Formula	Symmetry	Case	Theory	Result
As2Se3	-	sheet	HSE06@PBE	ionization potential 5.58 eV
CdSnH3F3	Pmmm, orthorhombic	-	PBE	theoretical E_gap 0.00 eV
HfSi5C6	P3m1, trigonal	-	PET-OMat-S (machine-learned potential)	volume per atom 11.4 A^3/atom
BaTeF6	Fdd2	-2% uniaxial strain along [010]	optB88-vdW	me* 3.32 m0